Calculations on the neutral strontium vacancy in SrRuFeGe2 [I-4m2, no. 119] (25-atom supercell, elemental reference states) with GGA-PBEsol yield a formation enthalpy of 3.6 eV.
With r2SCAN+SOC, we obtain for the (11-20) surface of BaThSb2 [R-3m, no. 166] (t_film = 4.6 Å) an ionization potential (IP) of 4.1 eV.